Computed values

Calculations on NiAs-type TiTe [No. 194] with DFT-PBEsol yield an enthalpy of formation of -0.7 eV/atom.
With r²SCAN+rVV10, we obtain for V2WTiO8 [Pm] (remark: doubtful: it includes the strain energy of another functional's geometry) an enthalpy of formation of -2.8 eV/atom.
With WC, we obtain for orthorhombic SnPbSSe [No. 25] an enthalpy of formation of -0.6 eV/atom.
Calculations on CrMoO6 [P4mm] with DFT (LDA) (remark: doubtful: it relaxed to a cell whose proportions differ from the given one's by over 8%) yield an enthalpy of formation of -2.0 eV/atom.